DFT results

Ba4GeSeTe4 (space group R3m) / PW91 / formation energy: -1.56 eV/atom
Zr2Nb3C2N3 (space group Cm), uniaxial strain ∥ [100]: +3% / PET-OMAD-S (machine-learned potential) / volume: 11.4 Å³/atom
NbSSe (space group R3m), keeping the MoSSe lattice / PBE / density of states within about 0.2 eV of the Fermi level: 0.851 states/eV per atom / mean Fermi velocity: 2.397 10⁵ m/s
BaYLi2O5 (space group P4/mmm) / PBE / density of states within about 0.2 eV of the Fermi level: 1.063 states/eV per atom
AgYS2 (space group R-3m) / PBEsol / bulk modulus: 78 GPa
TaNbN2 (space group P-3m1) / MACE-MPA-0 (machine-learned potential) / bulk modulus: 342 GPa
Ge2SeTe, freestanding sheet / PBE0@PBE / ionization potential: 4.67 eV
PtTe (space group R-3m) / optB86b-vdW (remark: doubtful: it includes the strain energy of another functional's geometry) / formation energy: -0.30 eV/atom